DFT results

DFT-LDA predicts that Si₂Ge₃C (Imm2, No. 44) has an average volume per atom of 17 Å^3/atom.

MS-B86bl predicts that Mg₄Au (I4/mmm, No. 139) has an average DOS within approximately ±0.2 eV of the Fermi level of 0.351 states/eV per atom.

r²SCAN predicts that HfZrTaCu (I4/mmm) has a formation energy from the elements of 0.1 eV per atom.

r²SCAN predicts that ordered Ga₀.₄Al₀.₆P₀.₈As₀.₂ (Imm2, No. 44) ((010) biaxial strain, ε = -2.4%) has a distance from arsenic to the furthest atom in its first coordination sphere of 2.415 Å and a lattice strain perpendicular to the (010) planes of 1.495 %.